DFT results

Task: estimate the SevenNet-l3i5 (machine-learned potential) result for Ge1 In4 O4 (#36) (remark: without LO-TO splitting).
Answer: highest optical phonon frequency at Γ 545 cm-1

Task: estimate the HSE06 hybrid DFT result for Hg2 Mg2 S3 Te1 (#8).
Answer: computed min. direct gap 1.124 eV and median energy of optical transitions 5.806 eV

Q: What does r2SCAN meta-GGA give for Al5 Co1 Rh2 W2 (#1) (atomic ordering with Cm symmetry)?
A: The V/N is 13.8 A^3/atom.

Task: estimate the GW (G0W0@r2SCAN) result for As4 Be1 Ge1 Mg1 Pb1 (#5) (at the lattice parameters of MgBeSnPbAs4) (remark: doubtful).
Answer: computed bandgap 0.40 eV

Task: estimate the r2SCAN meta-GGA result for Rb2LiNiF6 (Fm-3m).
Answer: E_form -2.69 eV per atom

Q: What does evGW@r2SCAN give for Cd3 S2 Te1 (#8) ((001) plane strained biaxially by +4.5%)?
A: The computed min. direct gap is 1.539 eV.

Q: What does DFT (PBEsol) give for As1 K1 Na1 Rb1 (#186) (at the lattice parameters of RbKNaSb)?
A: The bulk modulus K is 8 GPa.

Q: What does TM give for Nb3ZnIn2 (P4/mmm) (at 3 GPa) (remark: doubtful)?
A: The N(E) within ~0.2 eV of E_F is 0.426 states/eV per atom.

Q: What does r2SCAN meta-GGA give for La2 Li1 O6 Ru1 (#14) (-1% strain applied along the [100] axis)?
A: The maximum first-shell bond length around ruthenium is 1.959 Å and the mean strain normal to the load axis is 0.379 %.

Q: What does HSE06 hybrid DFT give for Ni1 Pt1 Ti1 Zn1 (#119) (remark: doubtful: it includes the strain energy of another functional's geometry)?
A: The E_form is -0.72 eV per atom.

Task: estimate the GFN1-xTB (tight binding) result for C2 Ge3 Si1 (#44).
Answer: N(E) within ~0.2 eV of E_F 0.330 states/eV per atom

Task: estimate the MACE-MPA-0 (machine-learned potential) result for ScPt3Ge (P4mm).
Answer: V/N 18.7 A^3/atom

Q: What does r2SCAN meta-GGA give for B6 Mg1 Ti2 (#191)?
A: The V/N is 8.8 A^3/atom.

Task: estimate the PBE+U result for Eu1 Hg1 Se4 Sn1 (#40).
Answer: unit-cell parameter a 11.12 Å, b 11.13 Å and c 6.894 Å

Q: What does HSE06 hybrid DFT give for rhombohedral Ba2BiTaO6 (remark: doubtful: it includes the strain energy of another functional's geometry)?
A: The E_form is -2.62 eV per atom.

Task: estimate the r2SCAN meta-GGA result for Au1 Cu5 (#189).
Answer: bulk modulus K 159 GPa